Within DFT (r2SCAN), a self-trapped hole in YBiO3 [R3c] is found to have an E_trap of 0.54 eV, a level energy relative to the VBM (E − E_VBM) of 1.37 eV, a structural distortion energy ΔE_dist of 0.83 eV and a hopping barrier of 0.25 eV.